Computed values

At the HSE level, a (110)-oriented surface of Al1 O2 Rb1 in No. 122 (d_slab = 7.9 Å) shows a calculated minimum direct band gap of 4.301 eV.
According to HSE, Ba2 Ca1 S3 in No. 71 has a calculated minimum direct band gap of 3.276 eV.
At the r²SCAN level, a neutral indium antisite on the aluminum site (In_Al) (site 3 of 6) in Al6 As3 In1 P4 in No. 160 (vs. pure elements, 42 atoms/cell) shows an energy of formation of 0.6 eV.
At the HSE level, substitutional mercury on the silver site (Hg_Ag) in Ag1 Al2 Li1 Se4 in No. 121 (1 out of 5) (remark: doubtful: it includes the strain energy of another functional's geometry) shows a substitutional energy of 1.7 eV.